Simulation summary

According to HSE06-D3//r2SCAN+rVV10, WCl$_5$ on 1 ML Cl-capped Si(111) (one Cl atop each top Si) (molecular adsorption, coverage 0.87 nm⁻²) (remark: not checked against measurements) has an electronic adsorption energy ΔE$_{ads}$, exothermic negative of -0.49 eV.
At the DFT-r2SCAN level, an O atom (bonded to 1 In and 3 Zn; 3.09 Å from the defect) at interstitial H (charge +1; as a hydroxyl; nearest metals Zn at 2.3 Å, In at 2.7 Å, Zn at 2.8 Å, In at 2.9 Å and Zn at 3.0 Å) in amorphous indium-zinc oxide (1:2 In:Zn) (remark: such values missed their lab check; a learned potential made the glass; includes a lasting rearrangement of the glass) shows a C_Q(¹⁷O) of -2.33 MHz and an electric field gradient asymmetry parameter of 0.30.
At the HISS level, an O-vacancy–F complex near the SiO$_2$/Si$_{0.5}$Ge$_{0.5}$(001) interface (Si$_{0.5}$Ge$_{0.5}$ strained to Si) (at a depth of 0.3 Å in the Si$_{0.5}$Ge$_{0.5}$ from interface 1) (remark: one site in one model; the same calculation in HSE06 missed its lab check) shows a (+1/-1) charge transition level above the VBM of Si$_{0.5}$Ge$_{0.5}$ of 0.72 eV.
At the r2SCAN+rVV10 level, a free-standing (010) slab of monoclinic (P21/c) Hf$_{0.5}$Zr$_{0.5}$O$_2$ with 6 cation layers (Hf and Zr ordered on alternate planes, each surface having 1 × (2 N in place of 3 O) per 27 Å²) (remark: not checked against measurements; the k-mesh can miss a band edge) shows an ionization energy (IE) on the side with the higher vacuum energy of 5.62 eV, an E$_{vac}$ − E$_{CBM}$ at the surface with the higher vacuum level of 2.88 eV and a calculated energy band gap (counting any surface states) of 2.74 eV.
According to PBEsol ΔSCF on r2SCAN+rVV10 geometries, a C atom (bonded to N and 3 C) of intact adsorbed tBuNH2 on bare Mo(110) (coverage 0.89 per nm²) (remark: not checked against measurements) has a core-level C 1s binding-energy shift (relative to C bonded to N and 3 C in gaseous tBuNH2, after adding the adsorbate-free surface's work function) of -0.22 eV.
At the DFT (LDA) level, polar orthorhombic (Pca21) Hf0.75Zr0.25O2 with Sr on 6.25% of the cation sites and compensating vacancies on 3.12% of the O sites (stress-free, one quasi-random Hf23Zr7Sr2O62 cell, uniform polarization reversal with oxygen crossing the cation planes, through Pbcm) (remark: not checked against measurements) shows a ferroelectric switching barrier of 134.7 meV per formula unit, a ΔE between final and initial polarization states, E$_{final}$ − E$_{initial}$, with dopants kept on their original sites of -3.3 meV per formula unit and a spontaneous polarisation along c, taken as half the switched charge of 62.7 μC/cm².
At the DFT-r2SCAN level, an O atom (bonded to 1 Ga and 2 Zn; 1.49 Å from the defect) at interstitial H (charge -1; as a hydroxyl; nearest metals Zn at 2.5 Å, Zn at 2.6 Å, Zn at 2.6 Å, Ga at 2.7 Å and In at 2.7 Å) in amorphous In-Ga-Zn oxide (In:Ga:Zn = 2:1:3) (remark: not checked against measurements; a learned potential made the glass; it may ionize in a larger cell; metals trap two of the electrons, and in HSE06 such forms are almost never as stable as charge +1; without the cell's charged background, about 0.2 eV higher per unit of positive charge; with the core hole its sign may differ) shows an O 1s binding energy shift in the initial-state approximation, relative to the O mean in the pristine film of 0.13 eV and an initial-state ΔBE(O 1s) vs. the same atom without the defect of 0.24 eV.
At the DFT-r2SCAN level, Sn replacing Ga near the interface of an amorphous Al$_2$O$_3$ layer on amorphous InGa$_3$Zn$_2$O$_8$ (at a depth of 0.7 Å in amorphous InGa$_3$Zn$_2$O$_8$ from interface 1, 4-fold coordinated by O) (remark: one site in one model; one charge is only metastable; the glass itself may hold the carrier; the same calculation in HSE06 missed its lab check) shows a +1/0 CTL referenced to the VBM of amorphous InGa$_3$Zn$_2$O$_8$ of 2.33 eV.
According to PBEsol on HSE06 geometries, an O vacancy with added H (charge +1; 0.9 Å into the amorphous Al2O3 from the interface; nearest its centre are H at 0.0 Å, Al at 1.7 Å and Al at 1.8 Å) in a stack of amorphous Al2O3 on β-Ga2O3(-201) (remark: atoms' shifts narrowly missed their lab check; one small model of the interface; the glass has partly ordered) has a defect-induced initial-state O 1s CLS of a single atom at 3.2 Å from the centre of the defect of 0.62 eV, a defect-induced initial-state O 1s CLS of a single atom at 3.3 Å from the centre of the defect of 0.34 eV and a defect-induced initial-state Ga 2p CLS of a single atom at 3.3 Å from the centre of the defect of 0.33 eV.
According to DFT-r2SCAN, interstitial rhodium in zincblende gallium arsenide (defect charge of -1) has an average partial charge from Bader analysis of 3 gallium atoms 2.5 Å away from the defect center of 0.66 e, an average partial charge from Bader analysis of 3 arsenic atoms 2.5 Å away from the defect center of -0.63 e, a q$_{Bader}$(As) for one atom 3.1 Å from the defect center of -0.65 e, an average partial charge from Bader analysis of 3 gallium atoms 3.3 Å away from the defect center of 0.67 e, an average partial charge from Bader analysis of 3 arsenic atoms 4.1 Å away from the defect center of -0.66 e and a q$_{Bader}$(Ga) for one atom 4.2 Å from the defect center of 0.67 e.
At the LAK on r2SCAN geometries level, an H atom (neighbours Zn at 1.57 Å (which has 3 O), In at 2.16 Å (5 O); nearest O at 2.81 and 2.98 Å) at an O vacancy holding one H (charge 0; as H on metal; the missing O was bonded to 3 In and 1 Zn; nearest metals In at 1.9 Å, In at 2.4 Å, Zn at 2.5 Å, In at 2.6 Å and Zn at 3.6 Å) in non-crystalline In–Ga–Zn oxide with [In]:[Ga]:[Zn] = 4:2:3 (remark: a learned potential made the glass; it may ionize in a larger cell; this form is never the stable one in HSE06) shows a s-orbital spin population in the atom's PAW sphere of 0.025 electrons.
At the DFT-r2SCAN level, a complex of interstitial oxygen and a zirconium vacancy in tetragonal dizirconium silicide (Zr$_2$Si) (No. 140) (remark: not checked against measurements) shows an E$_f$ − E$_f$,min for O sites, Zr-rich limit bounded by zero native defect formation energy of 4.47 eV, an E$_f$ − E$_f$,min for O sites, Si-rich limit bounded by zero native defect formation energy of 2.48 eV and a formation energy above that of the most favorable O site, for chemical potentials at the middle of their allowed range of 3.48 eV.
According to DFT-HSE06, Ta on Hf's site next to Y on Hf's site in monoclinic HfO2 (P21/c) (charge -1, spin 1/2, about C1 symmetry, nucleus: O with 1 Hf at 2.00 Å, 1 Ta at 2.02 Å and 1 Y at 2.28 Å, 2.02 Å from the atom with the most spin) has a l = 1 component of the spin population in the atom's PAW sphere of 0.004 electrons.
At the LAK ΔSCF on r2SCAN geometries level, an In atom (neighbours O at 2.09, 2.14, 2.19 and 2.30 Å; H at 1.75 Å; nearest metal Zn at 3.22 Å; 1.75 Å from the defect) at an O vacancy holding two H (charge 0; as two H on metals; the missing O was bonded to 3 In; nearest metals In at 2.0 Å, In at 2.3 Å, In at 2.5 Å, Zn at 2.9 Å and In at 3.4 Å) in amorphous indium-zinc oxide (5:1 In:Zn) (remark: not checked against measurements; a learned potential made the glass) shows an In 3d core-level binding energy shift relative to the In average in the defect-free film of 0.13 eV.
According to HISS, a near-interface V_O–N defect in the o-Hf$_{0.5}$Zr$_{0.5}$O$_2$(100)/a-SiO$_2$ stack (located 0.7 Å inside the orthorhombic Hf$_{0.5}$Zr$_{0.5}$O$_2$ layer from interface 1) (remark: one site in one model; a lower state of another sort isn't counted; the defect moves or rebonds away from this site; includes a wider rearrangement of the stack; its depth differs with its charge; not checked against measurements) has a binding energy (positive if bound) relative to a free N atom (Fermi level at the VBM of orthorhombic Hf0.5Zr0.5O2) of 9.70 eV.
At the LC-ωPBE-D3(BJ)/SMD//B3LYP-D4 level, the aqueous oxidation of the Si-Si bond of SiF-Si across the dimer of a nine-atom cage cut from Si(100) and capped with H (a cluster model of silicon) by HO2⁻ (1 M etchant, +3 explicit H2O, multi-step oxidation) (remark: this method missed its lab check) shows a free energy of the adduct intermediate relative to the isolated reactants at 25 °C of -5.0 kJ/mol and a ΔG(TS2) vs. separated reactants (Si–O formation, Si–Si and O–O scission, H transfer, 25 °C) of 25.3 kJ/mol.